DFT results

crystal  system  functional  remark  isotropic component of the boron-11 hyperfine interaction [MHz]  A_dip(¹¹B) (A∥ = A_iso + 2A_dip) [MHz]
h-boron nitride  N_B-B_N pair, at the measured lattice, charge -1, spin 1/2, about C1 symmetry, nucleus: B with 3 N at 1.46 to 1.49 Å, 4.88 Å from the atom with the most spin  DFT-HSE06  this charge is never the stable one; in a test radical the isotropic part was over 25% off the all-electron value  3.26  2.13